Compound  Symmetry  Case  Method  Remark  Result
Lu2NiSi6 (40-1) surface  C2/m  NSP calculation  r2SCAN meta-GGA  -  surface energy 1.6 J/m²
Y4SiTe4  I4/m  element: Si, hole: whole  r2SCAN, with a whole hole  may be 1 to 2 eV off in a magnet with no gap  first inflection of the Si K edge with a whole hole 1837.6 eV; first peak of the Si K edge with a whole hole 1840.4 eV; tallest peak of the Si K edge with a whole hole 1845.3 eV
AgMnAsO4  Pnma  -  r2SCAN+U+rVV10  -  largest atomic moment 4.19 μB; magnetisation 0.00 T; lead of parallel spins over the best other order -9 meV per magnetic atom
CsNdZnTe3  Cmcm  -  HSE06 hybrid DFT  4f levels left out  calculated least direct gap 2.11 eV; calculated band gap with spin-orbit coupling 1.87 eV
Na3Cd2TaO6  C2/m  -  r2SCAN+rVV10  -  density 6.40 g/cm³; energy above competing phases 41 meV/atom; cohesive energy 4.72 eV/atom
Hf7Ta2C4N5  Fm-3m  -  r2SCAN meta-GGA  -  shear modulus 188 GPa; Young's modulus 461 GPa
ZnGa2GeN4  Pmn2_1  substitutional Mg impurity at the Ga site  the study of a defect (r2SCAN, against HSE06's band edges, with one trapped carrier's self-interaction removed)  -  defect's formation energy in mid-gap, under the growth that favours it 1.13 eV
GeSb2Br2 (0001) surface  P-3m1  -  r2SCAN+rVV10  -  surface energy 0.1 J/m²
Ba7Cu8HgSi16O48  P1  -  HSE06 hybrid DFT  -  calculated band gap 3.6 eV
La2SnO  Pnma  -  r2SCAN meta-GGA  -  volume 29 Å³ per atom
CoFe2O4  P4_122  -  r2SCAN+U  -  calculated band gap 2.0 eV
HgMoO4  P-1  -  r2SCAN+U  -  formation energy -1.5 eV per atom